When the (100) face of orthorhombic TaVN2 in Imm2 (4.3 Å slab) is calculated with PBEsol, the density of electronic states g(E) within roughly 0.2 eV on either side of the Fermi level is 1.008 states/eV per atom.

We ran LDA on a 2D sheet of monoclinic BiSbSeTe2 in C2/m (thickness 1 layer) and found that its VBM depth below vacuum is 5.37 eV.

When the Bi_Te defect (site 1 of 3) in trigonal ordered MoSe0.5Te1.5 in P3m1 (1/12 substitution) is calculated with rev-vdW-DF2, the substitution energy is 1.34 eV.

When monoclinic FeC2N2Te2 in C2/m is calculated with rev-vdW-DF2, the unit-cell edge length a is 10.96 angstrom, the b-axis length is 3.833 angstrom, the c-axis lattice parameter is 6.248 angstrom, the mass density is 4.708 g/cm³, the avg. NN distance r_NN is 1.529 angstrom and the conventional unit-cell parameter β is 102.8 degrees.

When the (010) surface of CdHg2Zn3Se6 in Cm (19.0 Å film) is calculated with PBE+D3(BJ)+U (remark: doubtful: it includes the strain energy of another functional's geometry), the γ_surf is 0.36 J m-2.

When the neutral v_Si defect in cubic Li15Si4 in I-43d (simulation box of 38 atoms) is calculated with PBE (remark: doubtful), the density of electronic states g(E) within roughly 0.4 eV on either side of the Fermi level is 0.189 states/eV per atom.

When orthorhombic HfNiGeSi in Pmn21 is calculated with LDA, the calculated electronic band gap is 0.00 eV.

When trigonal ordered W0.5Mo0.5SSe in P3m1 (-1.5% biaxial strain in the (0001) plane) is calculated with rVV10, the unit-cell edge length a is 3.165 angstrom and the c-axis lattice parameter is 13.01 angstrom.